Calculated properties

* hydroxylated m-ZrO$_{2}$($\bar{1}$11) with 4.5 × 10¹⁴ bridging OH/cm², reaction O-H* + HfCpCl3 → O-HfCl3* + CpH (HfCpCl3 = trichloro(cyclopentadienyl)hafnium), 1.33 nm² cell: r2SCAN+rVV10 (remark: not checked against measurements) reaction energy (from the separated reactants to the adsorbed products) -2.23 eV, reaction energy (from the separated reactants to the separated products) -1.74 eV, desorption energy of the gaseous product 0.49 eV
* cyclo-CH$_{2}$CH$_{2}$CH$_{2}$CH$_{2}$CH$_{2}$ adsorption structure on Ru(10$\bar{1}$1): rev-vdW-DF2 longest C-C bond length within the adsorbate 1.55 Å
* (101) surface of α-cristobalite (SiO$_{2}$) with 4.9 Cl nm⁻², recoil ejection of Cl from the surface, kick along the outward normal to the Cl atom, which has 1 Cl-Si bond to the surface and is outermost, 1.63 nm² cell at 0 K: PBEsol on r2SCAN geometries (remark: not checked against measurements) frozen-atom removal energy (to take neutral Cl far away with every atom frozen) 5.26 eV
* gas-phase electron-impact dissociative ionization e + S(O)H → SO⁺ + H + 2e: ωB97M-V//ωB97X-D3(BJ) (remark: not checked against measurements) thermochemical threshold energy at 0 K 12.80 eV